{"compound": "Rb₂PdF₃I", "space_group": "Amm2", "method": "GGA-PBEsol", "remark": "doubtful", "static permittivity": 7.5}
{"compound": "K₄Pd₂S₃O₃", "space_group": "Cm", "method": "GGA-PBEsol", "remark": "doubtful", "static permittivity": 15.1}
{"compound": "Sc₂CuAgSe₄ (scandium copper silver selenide)", "space_group": "Cm", "method": "GGA-PBEsol", "remark": "doubtful", "static permittivity": 21.1}
{"compound": "Ca4ZnO5", "space_group": "I4", "method": "GGA-PBEsol", "static permittivity": 23.4}
{"compound": "ordered Sr₀.₅Ca₀.₅O", "space_group": "R3̄m", "method": "GGA-PBEsol", "static permittivity": 17.6}
{"compound": "ordered Na₀.₅Li₀.₅InTe₂", "space_group": "I4̄", "method": "GGA-PBEsol", "static permittivity": 9.6}
{"compound": "InAl₂P₂As", "space_group": "P3m1", "method": "GGA-PBEsol", "remark": "doubtful", "static permittivity": 12.3}
{"compound": "ordered ZnS₀.₂₅Se₀.₇₅", "space_group": "P3m1", "system": "-1.5% biaxial strain in the (0001) plane, other dimensions held", "method": "GGA-PBEsol", "static permittivity": 9.4}
{"compound": "K₂Li₂PtO₄ (potassium lithium platinum oxide)", "space_group": "C2/m", "method": "r²SCAN", "static permittivity": 9.3}
{"compound": "ordered Al₂CS₀.₅Se₀.₅", "space_group": "I4̄", "system": "+3.6% shear strain between [100] and [001]", "method": "GGA-PBEsol", "remark": "doubtful", "static permittivity": 11.3}
{"compound": "zinc-blende MgSe", "space_group": "F-43m", "system": "+1.2% biaxial strain in the (111) plane", "method": "r2SCAN+D3(BJ)", "static permittivity": 6.7}
{"compound": "BeZn3Te4", "space_group": "P-43m", "system": "+1.5% biaxial strain in the (001) plane", "method": "r²SCAN", "static permittivity": 10.2}
{"compound": "RbAgC₂ (rubidium silver carbide)", "space_group": "P4/mmm", "method": "r2SCAN+D3(BJ)", "static permittivity": 5.7}
{"compound": "CdZn4Se3Te2", "space_group": "Imm2", "method": "GGA-PBEsol", "remark": "doubtful", "static permittivity": 11.4}
{"compound": "ordered Ga₀.₁₂₅Al₀.₈₇₅P", "space_group": "P3m1", "method": "GGA-PBEsol", "static permittivity": 10.9}
{"compound": "double perovskite MgLa₂GeO₆", "method": "LDA+U", "static permittivity": 25.5}
{"compound": "Cs3SbS3", "space_group": "R3m", "method": "r2SCAN+D4", "static permittivity": 8.2}
{"compound": "InGaAlBP4", "space_group": "I-4", "method": "r²SCAN", "static permittivity": 11.4}
{"compound": "Cs₂LiInF₆ (cesium lithium indium fluoride)", "space_group": "P3̄m1", "method": "r2SCAN+D3(BJ)", "static permittivity": 7.8}
{"compound": "InVO4", "space_group": "Cmcm", "system": "+1.6% uniaxial strain along [100], other dimensions held", "method": "GGA-PBEsol", "static permittivity": 9.6}
{"compound": "LaPbO2Br", "space_group": "I4mm", "method": "GGA-PBEsol", "static permittivity": 18.1}
{"compound": "Be₂C₃ (beryllium carbide)", "space_group": "Pnnm", "system": "+1.2% uniaxial strain along [010]", "method": "r²SCAN", "static permittivity": 13.3}
{"compound": "Al3BN4", "space_group": "P-43m", "system": "+1% biaxial strain in the (110) plane", "method": "r²SCAN", "static permittivity": 9.9}
{"compound": "Li2AgBiBr6", "space_group": "R3", "system": "on the lattice of Li2AgBiCl6", "method": "r²SCAN", "static permittivity": 10.8}
{"compound": "Ra2MgF6", "space_group": "I4/mmm", "system": "on the lattice of Ba2MgF6", "method": "r²SCAN", "static permittivity": 9.0}
{"compound": "ordered Mg₀.₅Cd₀.₅S₀.₅Se₀.₅", "space_group": "Pmc2₁", "method": "GGA-PBEsol", "static permittivity": 8.4}
{"compound": "sphalerite zinc selenide", "system": "+3% uniaxial strain along [001]", "experimental value": "unstrained ZnSe (zincblende, F-43m): static permittivity = 9.2", "method": "GGA-PBEsol", "remark": "doubtful", "static permittivity": 10.5}
{"compound": "SbAlO₃", "space_group": "R3m", "method": "GGA-PBEsol", "static permittivity": 19.4}
{"compound": "ordered ZrSi₀.₅Ge₀.₅O₄", "space_group": "I4̄m2", "method": "r2SCAN+D3(BJ)-ATM", "static permittivity": 13.7}
{"compound": "La₂HfO₅ (lanthanum hafnium oxide)", "space_group": "C2/c", "method": "r²SCAN", "static permittivity": 23.8}
{"compound": "RbYS₂ (rubidium yttrium sulfide)", "space_group": "R3̄m", "method": "GGA-PBEsol", "static permittivity": 12.0}
{"compound": "Ba₄Y₃BiO₁₀ (barium yttrium bismuth oxide)", "space_group": "P1", "method": "r²SCAN", "static permittivity": 13.8}